Simulation summary

Compound, Symmetry, Theory, Remark, ΔE_mix vs. P-3m1 AsS2 and P-3m1 PS2 [meV per atom]
As1 P2 S6, "P-31m, No. 162", PET-MAD-S 1.6 (machine-learned potential), doubtful: it includes the strain energy of another functional's geometry, -21.30